rock-salt ZnS (space group Fm-3m)
functional: PET-OMAD-S (machine-learned potential)
energy difference ΔE with respect to the zincblende phase: 270.0 meV atom⁻¹

wurtzite CdTe (space group P63mc)
functional: r²SCAN
energy difference ΔE with respect to the zincblende phase: 3.09 meV atom⁻¹

hexagonal Se1 Zn1 (space group P6₃/mmc)
functional: r2SCAN+D3(BJ)
energy difference ΔE with respect to the zincblende phase: 311.6 meV atom⁻¹

wurtzite SiC, starting prototype: wurtzite
functional: LDA (VWN)
remark: doubtful: it includes the strain energy of another functional's geometry
energy difference ΔE with respect to the zincblende phase: 2.19 meV atom⁻¹

wurtzite BP (space group P6₃mc)
functional: WC
energy difference ΔE with respect to the zincblende phase: 10.33 meV atom⁻¹

BN (space group Fmm2)
functional: rVV10
energy difference ΔE with respect to the zincblende phase: -86.58 meV atom⁻¹

wurtzite InSb, relaxed from Cmc2_1
functional: PBE
energy difference ΔE with respect to the zincblende phase: 12.06 meV atom⁻¹

wurtzite ZnTe
functional: bond-order (force field)
energy difference ΔE with respect to the zincblende phase: 0.27 meV atom⁻¹